DFT results

bare Si(100), with buckled dimers (p(2×2)), Mg atom (in C5H5Mg; bonded to 5 C, and to 2 Si of the surface) of the adsorbed product of the step MgCp2 → Mg(C5H5)* + C5H5*, coverage 0.85 per nm² by r2SCAN+rVV10 (remark: the product may have lower forms) => min. Mg-C bond distance 2.32 Å, maximum Mg–C bond length 2.35 Å, minimum Mg–Si bond distance to the substrate 2.73 Å, distance from Mg to the farthest surface Si atom bonded to it 2.75 Å, height relative to the topmost heavy atom of the surface before adsorption 1.6 Å